Calculated properties

According to HSE06, oxygen vacancy near the Si4O5N2/Si(001) interface (0.3 Å into the amorphous Si4O5N2 from interface 1, total charge 0, reaction: Si-Si + NH3 → Si-NH2 + H-Si) (remark: one path at one site in one model; an end point may not be fully relaxed; more than one step, with one saddle converged; the path dips below its start; not checked against measurements) has a forward barrier height of 2.07 eV.
At the ωB97M-V//ωB97X-D3(BJ) level, dissociative ionization of gaseous SiF2BrI into SiF2Br + I⁺ + 2 e⁻ by electron impact (remark: not checked against measurements) shows a thermodynamic energy threshold E_thr at 0 K of 13.55 eV.
At the r2SCAN level, an O atom (bonded to 3 In and 1 Zn; 3.83 Å from the defect) at an O vacancy (charge +2; the missing O was bonded to 2 In and 1 Zn; nearest metals Zn at 2.0 Å, In at 2.4 Å, In at 2.5 Å, In at 3.4 Å and In at 3.5 Å) in amorphous In-Ga-Zn-O (In:Ga:Zn = 5:1:3) (remark: such values missed their lab check; a learned potential made the glass) shows a C_Q(¹⁷O) of -1.63 MHz and an asymmetry η_Q of the quadrupole coupling tensor of 0.66.
According to HSE06-D3(BJ)//r²SCAN+rVV10 with a ωB97M-V cluster correction, the reaction SiH2Cl2(g) → SiHCl2* + H* (dissociative adsorption) at the two atoms of one dimer (bare Si and bare Si) on otherwise Br-covered Si(001)-2×1 (2.36 nm² cell) (remark: not checked against measurements) has an energy of adsorption before reaction, with negative values for bound states of -0.83 eV and a product energy referenced to the separated reactants of -2.29 eV.
At the harmonic transition-state theory on rev-vdW-DF2 level, decomposition of adsorbed MoO2(CH3)Br to adsorbed MoO2Br and adsorbed CH3 on the Mo(321) surface (remark: this method missed its lab check on barriers; further bonds break past the saddle) shows a decadic logarithm of the forward rate coefficient in s⁻¹ at 200 °C of 8.8, a decadic logarithm of the forward rate coefficient in s⁻¹ at 300 °C of 9.5, a decadic logarithm of the forward rate coefficient in s⁻¹ at 400 °C of 10.1 and a log10 of the backward rate constant in site⁻¹ s⁻¹ at 300 °C and unit coverages of 2.8.
At the scalar-relativistic ωB97M-V level, a single gas-phase pair of neutral Cr and Sn atoms (lowest electronic state found, head-on collision, by centre-of-mass energy) (remark: not checked against measurements) shows a r_min at 1000 eV of 0.610 Å and a r_min at 3000 eV of 0.430 Å.
At the PBE0-D3(BJ) on r²SCAN+rVV10 geometries level, one Kr atom in amorphous HfSiO4 (at one cell's lowest site, centred 2.77 Å from the nearest atom of the undisturbed glass, closest contact Kr to O 2.85 Å) (remark: not checked against measurements; a learned potential made the glass) shows a solution energy E_sol (gas-phase reference, negative = bound) of 0.16 eV.
At the r2SCAN level, an In atom (neighbours O at 2.17, 2.20, 2.21, 2.28 and 2.32 Å; H at 1.79 Å; nearest metal Zn at 2.93 Å; 1.79 Å from the defect) at interstitial H (charge -1; as H on metal; nearest metals In at 1.8 Å, Zn at 2.0 Å, In at 2.8 Å, In at 2.9 Å and Ga at 2.9 Å) in amorphous In-Ga-Zn-O (In:Ga:Zn = 2:1:1) (remark: such values missed their lab check, which had only other elements; a learned potential made the glass; usually not the lowest form at this charge) shows a C_Q(¹¹⁵In) of -243 MHz and an asymmetry η_Q of the quadrupole coupling tensor of 0.61.
According to scalar-relativistic MP2, a single gas-phase pair of neutral I and Tl atoms (lowest electronic state found, head-on collision, by centre-of-mass energy) (remark: not checked against measurements; lacks spin-orbit coupling, which matters here) has a r_min at 1 eV of 2.105 Å, a r_min at 3 eV of 2.020 Å, a r_min at 10 eV of 1.836 Å, a r_min at 30 eV of 1.597 Å and a r_min at 100 eV of 1.305 Å.
At the HSE06 ΔSCF on r²SCAN geometries level, a Ga atom (neighbours O at 1.76, 1.77 and 1.80 Å; nearest metal Ga at 2.94 Å; 2.39 Å from the defect) at an O vacancy (charge +2; the missing O was bonded to 1 In, 1 Ga and 2 Zn; nearest metals Ga at 2.4 Å, In at 2.5 Å, Zn at 2.5 Å, Zn at 2.8 Å and Ga at 3.2 Å) in reduced-density amorphous InGaZnO4 (ρ = 5.53 g cm⁻³) (remark: not checked against measurements; a learned potential made the glass; without the cell's charged background, about 0.2 eV higher per unit of positive charge) shows a Ga 2p core-level shift (CLS) from the mean Ga binding energy in the pristine film of 1.08 eV.
According to ωB97X-D3(BJ), the exchange reaction SiH3N(CH3)2(g) + SiH2Cl2(g) → SiH3Cl(g) + SiH2ClN(CH3)2(g) has a length of the new silicon–chlorine bond in the first reaction product of 2.05 Å, a Mayer bond index for the Si-Cl bond formed in the first product of 1.13, a Hirshfeld partial charge on the Si atom of the first product of 0.34 e, a newly formed Si–N bond distance in product 2 of 1.70 Å, a MBO(Si–N) for the new bond in the second product of 1.21 and a partial atomic charge of silicon in the second product (Hirshfeld method) of 0.36 e.
According to binary-encounter-Bethe (BEB) theory on Hartree-Fock orbitals with an ωB97M-V threshold, gaseous Cr(acac)2 (name: bis(acetylacetonato)chromium) (remark: not checked against measurements; Hartree-Fock's electronic state may differ from DFT's) has a maximum total electron ionization cross section σ_max of 30.5 Å² and an incident electron energy at maximum ionization cross section of 85 eV.
According to harmonic transition-state theory on RPBE//rev-vdW-DF2, the reaction Ru(acac)* → Ru(CH3C(O)CHC(CH2)O)* + H* on Ru(10-15) (acac: acetylacetonate) has a decadic logarithm of the forward rate coefficient in s⁻¹ at 200 °C of 7.1, a decadic logarithm of the forward rate coefficient in s⁻¹ at 300 °C of 8.0, a decadic logarithm of the forward rate coefficient in s⁻¹ at 400 °C of 8.6 and a log10 of the backward rate constant in site⁻¹ s⁻¹ at 300 °C and unit coverages of 3.1.
At the rev-vdW-DF2 level, subsurface H_i beneath Ni/Si-terminated NiSi(111) (axes b < a < c, the most weakly bound atom of an adsorbed layer of 10.4 H atoms/nm² (8 per cell), with the others left on the surface, most stable site 2.15 to 4.3 Å deep) shows a vertical position of H above the clean surface's outermost atoms of -3.79 Å, a shortest H–Ni distance of 1.65 Å, a shortest H–Si distance of 2.00 Å, a d(H–H) to the nearest other atom of the adlayer of 5.33 Å and an AIM atomic charge q_H of -0.22 e.
According to HSE06 (partly with r²SCAN force constants) + T-matrix, interstitial Cl in C (Fd-3m) (charge +1) (remark: not checked against measurements; from a small supercell, whose images affect the defect strongly) has a ν_res for phonon scattering of 6.5 THz.
According to r²SCAN+rVV10, polar o-ZrO2 with 6.25% of the cations replaced by Sc and 1.56% of the O sites left vacant as compensation ((001) film at 0% biaxial strain, one quasi-random Zr30Sc2O63 cell) (remark: not checked against measurements) has an a-axis lattice constant of 5.260 Å, a b-axis lattice parameter of 5.060 Å and a lattice constant c of 5.094 Å.
According to r²SCAN on r²SCAN+rVV10 geometries, an N atom (in C4H12NSi; bonded to H, C and Si; accepting an H bond from O) of the adsorbed product of the step O-H* + SiH2(NHtBu)2 → O-SiH2(NHtBu)* + tBuNH2 on hydroxylated α-Al2O3(0001) slab carrying 15.3 bridging OH groups per square nanometer of surface (coverage 0.73 per nm²) (remark: the product may have lower forms) has a Bader charge on N in the ground state of -1.57 e, a N Bader charge (core-hole state, incl. hole charge) of -1.38 e and an adsorbate's uptake of Bader electrons in response to core ionisation (overstates the charge transfer) of 0.14.
At the ωB97M-V//PBE0-D3(BJ) level, the gas-phase reaction Te(NCO)2 → Te(NCO) + NCO (remark: not checked against measurements) shows a bond dissociation enthalpy at 298 K of 240.3 kJ/mol, a Gibbs free energy of reaction at 298 K and 1 bar of 195 kJ/mol, a Gibbs free energy of reaction at 500 K and 1 bar of 162 kJ/mol and a Gibbs free energy of reaction at 700 K and 1 bar of 129 kJ/mol.
According to ωB97M-V//ωB97X-D3(BJ), gaseous Ir(OAc)2⁻ (anion of: bis(acetato)iridium) has a spin multiplicity of the ground state of 1.
At the r²SCAN-D4/SMD//B3LYP-D4 level, the aqueous cleavage of the Si-N bond of SiF3-NHSiH3 (a cluster model of silicon nitride) by water (helped by H2PO4⁻) (3 further explicit waters, etchant at 1 mol/L, associative path) (remark: this method missed its lab check) shows a ΔG of the reactant complex vs. separated reactants (25 °C) of 14.0 kJ/mol, a ΔG(separated reactants → TS1) for Si-O formation with 3 H transfers at 25 °C of 14.2 kJ/mol, a Gibbs free energy at 25 °C of adduct intermediate Int1 referenced to the infinitely separated reactants of -16.7 kJ/mol, a Gibbs free energy change from the isolated reactants to the second transition state (hydrogen transfer) at 25 °C of 0.8 kJ/mol, a Gibbs free energy of the second intermediate (adduct) relative to the separated reactants at 25 °C of -21.2 kJ/mol and a G(TS3, Si-O forming) − G(separated reactants) at 25 °C of 1.0 kJ/mol.
According to PBEsol + non-self-consistent spin-orbit coupling on rescaled r²SCAN geometries, a freestanding 1.16-nm-thick (110)-oriented thin film of Ag (#225) (8 atomic layers) has a DOS at E_F of 0.303 states/(eV atom).
According to r2SCAN, fcc Ir(100) under a thin melt-quenched Si3N4 layer (layer of 47 atoms per nm², mean of 2 samples, 118 Å² surface cell) (remark: a learned potential made the layer) has a mean Ir-N bond length at the interface with the substrate, added-atom bonds only of 2.09 Å and a mean Ir-Si bond length at the interface with the substrate, added-atom bonds only of 2.62 Å.
At the HSE06 level, Sn on Si's site next to interstitial F in alpha-quartz SiO2 (P3221) (charge 0, spin 1/2, about C1 symmetry, nucleus: Si with 4 O at 1.59 to 1.68 Å, 1.68 Å from the atom with the most spin) (remark: HSE06, which gave the structure, may spread the hole too far; the isotropic part lacks core polarization) shows a smallest-magnitude principal value of the ²⁹Si hyperfine tensor of 22.7 MHz, a ²⁹Si hyperfine parameter A_2 (principal values ordered by magnitude) of 24.0 MHz and a ²⁹Si HF tensor principal value A_ii (largest in magnitude) of 25.1 MHz.
At the PBE0-D3(BJ) level, gaseous CH2CCCCH2 shows a r(C–H) of 1.08 Å, a nearest-neighbor C-C distance of 1.270 Å and a longest C-C bond length of 1.31 Å.